Computed values

MgO, Hg-for-Mg substitution, charge +1, spin 1/2, about D4h symmetry, nucleus: Mg with 6 O at 2.06 to 2.14 Å, 3.03 Å from the atom with the most spin, mean of 4 alike
functional: r²SCAN on HSE06 geometries
²⁵Mg nuclear quadrupole coupling constant: 1.89 MHz
spin density integrated over the atom's Voronoi cell: -0.003 electrons